DFT results

At the r2SCAN+D4 level, Ge$_3$Sb$_4$ [#215] shows a volume per atom of 29.1 Å³/atom. At the r2SCAN meta-GGA level, Mn$_4$ZnGa [#156] shows a calculated density of 6.80 g/cc, an E$_{compound}$ − E$_{competing}$ phases of 34 meV atom⁻¹, a cohesive energy of 2.99 eV per atom and a total density of states (TDOS) at E$_F$ of 0.50 per eV per atom. According to HSE06 hybrid DFT, NiAl$_2$SiO$_6$ [#146] has a formation enthalpy of -2.65 eV per atom. At the r2SCAN meta-GGA level, MoMnGe [#62] shows a formation enthalpy of -0.13 eV per atom. At the r2SCAN meta-GGA level, Cu$_2$Au$_4$O$_3$ [#134] shows a volume per atom of 15.9 Å³/atom. At the r2SCAN+rVV10 level, MoH$_2$F$_8$ [#5] shows a volume per atom of 12.3 Å³/atom. At the r2SCAN meta-GGA level, CsRb$_2$Au$_3$Bi$_2$ [#166] shows a calculated density of 7.67 g/cc, an E$_{compound}$ − E$_{competing}$ phases of -12 meV atom⁻¹ and a cohesive energy of 2.58 eV per atom. According to r2SCAN meta-GGA, ZrAg$_3$Si [#12] has a volume per atom of 17.5 Å³/atom. According to r2SCAN+U, Fe$_2$OsO$_6$ [#136] has a largest site-resolved magnetic moment of 3.89 μB, a μ_0M_s of 0.00 T, a Fermi-level spin polarization magnitude of 0.00 % and an energy by which FM order is favored over the best competing order of -28 meV per magnetic atom. According to r2SCAN meta-GGA, Tb2ScGe2 [P4/mbm] has a formation enthalpy of -0.94 eV per atom. According to the RPA on formation and cohesion (on r2SCAN's orbitals), HfSnF$_6$ [#148] (remark: from white Sn) has a RPA energy of formation ΔE$_f$ of -3.26 eV per atom. According to r2SCAN+rVV10, BiCu(CO$_3$)$_2$ [#14] has a formation enthalpy of -1.27 eV per atom. According to r2SCAN meta-GGA, ThPaZr$_2$Sb$_2$ [#107] has a K$_0$ of 91 GPa. According to r2SCAN+rVV10, cubic tricesium antimonide has a volume per atom of 46.9 Å³/atom. At the r2SCAN meta-GGA level, CrAuAl$_2$ [#164] shows a formation enthalpy of -0.36 eV per atom. According to r2SCAN+rVV10, KHf2V3O12 [R-3c] has a volume per atom of 16.6 Å³/atom.